According to optB86b-vdW, KSnO3 (space group #99) has a DOS within ~0.2 eV of E_F of 1.308 states/eV per atom.